Computed values

r²SCAN predicts that an O atom (bonded to 1 In, 1 Ga and 2 Zn; 3.40 Å from the defect) at an O vacancy holding one H (charge +1; as H on metal; the missing O was bonded to 2 In and 2 Zn; nearest metals In at 2.0 Å, Zn at 2.2 Å, Zn at 2.2 Å, In at 2.6 Å and Zn at 3.2 Å) in InGaZnO4 in the amorphous phase (remark: not checked against measurements; a learned potential made the glass; without the cell's charged background, about 0.2 eV higher per unit of positive charge; with the core hole its sign may differ) has an initial-state contribution to the O 1s binding energy shift from the average over O atoms in the defect-free film of 0.44 eV and an O 1s binding energy shift in the initial-state approximation, relative to the same atom without the defect of 0.13 eV.